DFT results

[GGA-PBE] orthorhombic MnNa5O4 (space group No. 31), spins ferromagnetic: maximum site-projected spin moment = 3.382 Bohr magnetons
[r2SCAN meta-GGA] trigonal CrAgMgF6 (space group No. 150): maximum site-projected spin moment = 2.860 Bohr magnetons
[DFT-LDA] MnAl (space group Pm-3m): maximum site-projected spin moment = 1.672 Bohr magnetons; vs measured: MnAl (τ, P4/mmm): ordered moment = 1.94 μB (for Mn)
[r2SCAN meta-GGA] Mg6MnNiO8 (space group P4/mmm): maximum site-projected spin moment = 4.450 Bohr magnetons